Computed values

Crystal; System; Theory; Remark; Formation energy at the electrode's Fermi level (against O2 molecules) [eV]; Scavenging energy to move this site's O into the electrode (negative if favourable) (on an inner site of the electrode's N, which is pushed towards the interface or into it) [eV]; Scavenging energy to move this site's O into the electrode (negative if favourable) (in a vacancy of N that the electrode already has) [eV]; Energy to move this site's O to the nearer interface (negative if favourable) [eV]
V_O in TiN(001)/m-HfO2(010)/TiN(001) with 3.7 additional O/nm²; interface #1, 4.3 Å from the electrode's outermost atomic layer, in the monoclinic phase of HfO2, CN = 4 (Hf), 9.4×10¹³/cm²; DFT (r2SCAN); "one site in one model; includes a wider rearrangement of the stack; not checked against measurements"; 5.37; 6.29; 1.02; 3.05